Computed values

compound & space group & observed & method & ε(0) \\
\hline
BiLuBa2O6 & R-3 & - & r2SCAN meta-GGA & 23.8 \\
GeS2 & I-42d & - & r2SCAN meta-GGA & 8.0 \\
GaGd3O6 & Cmc21 & Gd0.3Ga0.1O0.6 (alloy): static permittivity = 20.8 (film, stack on GaAs including 1 nm Ga2O3 template layer, quasi-static C-V) & r2SCAN, with HSE06's ε∞ & 14.5 \\
Ni9MgO10 & P-1 & - & r2SCAN+U, with HSE06's ε∞ & 11.5 \\